F₂O₃Sr₂Ti (space group P4/nmm) / r2SCAN+D3(BJ) / formation energy -3.72 eV per atom
Pb₅S₄Se₂Sn (space group P3̄m1) / r2SCAN meta-GGA / formation energy -0.62 eV per atom
La₂Al₂PbGe₃ (lanthanum aluminum lead germanide) (space group P3m1) / GGA-PBEsol / formation energy -0.45 eV per atom
ordered Hf₂CoNiSi₀.₅Ge₃.₅ (space group Cm) / SevenNet-l3i5 (machine-learned potential) / formation energy -0.43 eV per atom